Calculated properties

scalar-relativistic PBE0 run on neon–rhenium neutral-atom pair in isolation, lowest electronic state found, head-on collision, by centre-of-mass energy (remark: not checked against measurements) finished: minimum approach distance at an energy of 300 eV = 0.721 Å, minimum approach distance at an energy of 1000 eV = 0.515 Å, minimum approach distance at an energy of 3000 eV = 0.3523 Å
DFT-HSE06 run on free-standing single layer of 1T-ZrS2 with one adsorbed fluorine atom (remark: such sites, shapes and spins missed their lab check) finished: total spin magnetisation (q = +2) = 1 μB, d(F–Zr) to the nearest neighbour at q = +2 = 1.88 Å, height of the F atom above the outermost atomic plane (q = +2) = 1.40 Å, Bader (QTAIM) charge of the F atom, q = +2 = -0.67 e, total spin magnetisation (q = +1) = 0.0 μB, d(F–S) to the nearest neighbour at q = +1 = 1.59 Å
ωB97M-V//ωB97X-D3(BJ) run on gas-phase dissociation GeH3(NHMe) → GeH3 + NHMe (remark: not checked against measurements) finished: bond dissociation energy (BDE) at 0 K = 3.23 eV
harmonic transition-state theory on optB88-vdW//rev-vdW-DF2 run on reaction Al(CH2CHCH2)(N(CH3)2)2* → Al(N(CH3)2)2* + CH2CHCH2* on Al/Co-terminated CoAl(110) (remark: the same calculation in rev-vdW-DF2 missed its lab check on barriers; the program warned about an electronic state) finished: log10 of the forward rate constant in s⁻¹ at 200 °C = 7.7, log10 of the forward rate constant in s⁻¹ at 300 °C = 8.8, log10 of the forward rate constant in s⁻¹ at 400 °C = 9.6